Simulation summary

Compound  System  Method  Remark  Quadrupole coupling C_Q of ⁶⁷Zn [MHz]
a-InGaZnO4 at a low density of 5.53 g/cm³  Zn atom (bonded to 4 O; 2.88 Å from the defect) at interstitial H (charge -1; as a hydroxyl; nearest metals Ga at 2.4 Å, Zn at 2.5 Å, Zn at 2.5 Å, Zn at 2.9 Å and Ga at 3.1 Å)  LAK on r2SCAN geometries  such values missed their lab check; a learned potential made the glass; it may ionize in a larger cell; metals trap two of the electrons, and in HSE06 such forms are almost never as stable as charge +1; includes a lasting rearrangement of the glass  25.4